trigonal LaLuAl2O6 in P-3m1
functional: DFT (LDA)
theoretical energy gap: 3.24 eV

cubic zirconium carbide in Fm-3m, constrained to the TiC lattice
functional: revPBE
bulk modulus B_0: 524 GPa
observed: unstrained ZrC (cubic, Fm-3m): bulk modulus 223 GPa (polycrystal, 293 K)